Simulation summary

At the r2SCAN+rVV10 level, non-polar orthorhombic (Pbcn) HfO2 with Ca on 3.12% of the cation sites, compensating vacancies on 1.56% of the O sites and uncompensated vacancies on 3.12% of the O sites (stress-free, one quasi-random Hf31CaO61 cell) shows an effective coordination number of Ca of 5.0, a mean bond length of Ca of 2.285 Å, an effective coordination number of Hf of 5.6, a mean bond length of Hf of 2.076 Å, an effective coordination number of O of 2.9 and a mean bond length of O of 2.079 Å.
According to r2SCAN+rVV10, Ca-substituted Pbca HfO$_2$ (antipolar orthorhombic), Ca/(all cations) = 6.25%, compensating O vacancy site fraction = 3.12% (coherent with the (111) plane of the polar phase at -2% biaxial strain, in its own most stable orientation, one SQS supercell (Hf$_{30}$Ca$_2$O$_{62}$)) has an effective coordination number of Ca of 6.1, a mean bond length of Ca of 2.316 Å, an effective coordination number of Hf of 6.6, a mean bond length of Hf of 2.113 Å, an effective coordination number of O of 3.4 and a mean bond length of O of 2.117 Å.